When In3AlAs4 (space group P3m1) is calculated with r2SCAN, the calculated smallest direct gap is 0.549 eV.

We ran HSE06+BSE on H5NBr2 (space group Imm2) (at 2 GPa) and found that its E_b^exc of the direct-exciton ground state is 0.965 eV, its energy of the lowest optically active exciton is 5.068 eV and its real part of the complex refractive index at 589 nm with excitonic effects is 1.881.

We ran r2SCAN on RuAl (space group P4/mmm) and found that its c-axis resistivity scaling figure of merit (ρ_0λ) is 5.546 10⁻¹⁶ Ω m².

When GaInMn6C2 (space group Fm-3m) (+2% uniaxial strain along [001], other dimensions held) is calculated with HISS, the calculated band gap E_g is 0.00 eV.

We ran RPA@r²SCAN on PoSe2 (space group C2/m) and found that its ΔH_f is -0.06 eV atom⁻¹.

We ran PBEsol on KTlF2 (space group R-3m) (remark: without LO-TO splitting) and found that its top zone-centre optical mode is 256 cm^-1.

We ran PET-MAD-S 1.6 (machine-learned potential) on In3B2NP4 (space group R3m) and found that its ΔH_f is 0.03 eV atom⁻¹.

We ran PET-OMAD-S (machine-learned potential) on Al3NPAs (space group P3m1) and found that its K_0 is 91 GPa.

When SrAsPN4 (space group Cc) is calculated with r2SCAN, the softest optical mode frequency at q = 0 (negative if unstable) is 96.44 cm^-1, the average high-frequency dielectric constant is 4.478 and the direction-averaged n(0) is 2.116.

We ran r²SCAN+rVV10 on CdBaO2 (space group P3121) and found that its m_e* is 0.42 m_e.

When Li4Cs2PSb (space group Pmm2) is calculated with MACE-MPA-0 (machine-learned potential), the ΔH_f is -0.53 eV atom⁻¹.

We ran HSE06 on GaZn2InSr (space group Imm2) (remark: doubtful: it includes the strain energy of another functional's geometry) and found that its ΔH_f is -0.33 eV atom⁻¹.

When InRb2CsBr3Cl (space group Pm) (-0.8% biaxial strain in the (001) plane) is calculated with SevenNet-l3i5 (machine-learned potential), the mean atomic volume is 42.1 Å3/atom.

When VHf2C2 (space group R-3m) is calculated with MS1, the mean atomic volume is 13.1 Å3/atom.

When InNiIrSc (space group F-43m) is calculated with MACE-MPA-0 (machine-learned potential), the softest optical mode frequency at q = 0 (negative if unstable) is 114.1 cm^-1.

When MoRuSi4C6 (space group P3m1) is calculated with HSE06, the elastic stiffness c33 is 494.5 GPa, the elastic stiffness c44 is 109.0 GPa, the Poisson's ratio (Hill) is 0.259, the polycrystalline longitudinal sound velocity is 9.247 km s⁻¹, the polycrystalline shear wave velocity is 5.277 km s⁻¹ and the elastic-constant Debye temperature T_D is 786.6 K.

When In2Cs (space group Imma) is calculated with LDA (remark: without LO-TO splitting), the top zone-centre optical mode is 122 cm^-1.

When TiSi2C3 (space group P3m1) is calculated with TM, the directionally averaged hole effective mass (harmonic mean) is 0.767 m_e.

We ran r2SCAN on CdMg5O6 (space group P2/m) and found that its calculated smallest direct gap is 3.746 eV.

When Tl2CaSiSe4 (space group I-42m) is calculated with PBEsol (remark: without LO-TO splitting), the top zone-centre optical mode is 389 cm^-1.

When epsilon1-tricopper germanide (+1.5% biaxial strain in the (001) plane) is calculated with r²SCAN+SOC, the mean atomic volume is 12.5 Å3/atom.

We ran revPBE0 on Zn2SnGeP4 (space group I-4) (on the lattice of Cd2SnGeP4) and found that its calculated band gap E_g is 1.82 eV.

When MoCs2Br5 (space group P4/mmm) is calculated with HISS (remark: not the ground state), the calculated band gap E_g is 2.44 eV.

When SnSi3CGe3 (space group Amm2) is calculated with HSE06, the softest optical mode frequency at q = 0 (negative if unstable) is 57.62 cm^-1.